CsAuSe (Cmcm)
functional: r2SCAN
hole mass (harmonic mean over directions): 0.849 m_e